DFT results

aqueous-phase scission of the tantalum–oxygen bond in TaO(OH)$_{2}$-OTaO(OH)$_{2}$ (a molecular model for Ta$_{2}$O$_{5}$) by the H$_{2}$PO$_{4}$⁻ ion, microsolvated by 3 extra waters, 1 mol/L etchant, metal binds the entering ligand first
functional: PBE0-D3(BJ)/SMD//B3LYP-D4
remark: this method missed its lab check; includes the metal's uptake of water; the metal may hold too few waters; forms with a further bridge, which can be much lower, were left out
relative Gibbs energy of the pre-reactive complex (25 °C, separated reactants as zero): -48.2 kJ/mol
ΔG$_{TS1}$ relative to the sum of the isolated reactants (Ta–O bond making, T = 25 °C): -27.4 kJ/mol
ΔG(INT1) at 25 °C relative to separated reactants (scissile bond intact, incoming non-water ligand coordinated to the metal): -83.0 kJ/mol
Gibbs free energy change from the isolated reactants to the second transition state (hydrogen transfer) at 25 °C: -51.3 kJ/mol
free energy of intermediate 2, with the bond unbroken and a new non-aqua ligand on the metal centre, relative to the isolated reactants at 25 °C: -60.0 kJ/mol
product-complex free energy at 25 °C, referenced to the free reactants: -37.6 kJ/mol

the aqueous cleavage of the Si-N bond of Si(NH2)2F-NHSiH3 (a cluster model of silicon nitride) by F⁻, 4 further explicit waters, etchant at 1 mol/L, associative path
functional: r²SCAN-D4/SMD//B3LYP-D4
remark: this method missed its lab check
relative Gibbs energy of the pre-reactive complex (25 °C, separated reactants as zero): 14.5 kJ/mol
ΔG‡(TS1) vs. separated reactants (Si–O formation + H transfer, 25 °C): 60.0 kJ/mol
ΔG for forming the first intermediate, an adduct, from the separate reactants at 25 °C: 37.0 kJ/mol
ΔG(TS2, 2 H transfers) vs. separated reactants at 25 °C: 41.1 kJ/mol
relative free energy at 25 °C of the adduct formed as the second intermediate, with the sum of the isolated reactants set to zero: -30.5 kJ/mol
Gibbs free energy of TS3 (Si-F bond formation) relative to the separated reactants at 25 °C: 37.4 kJ/mol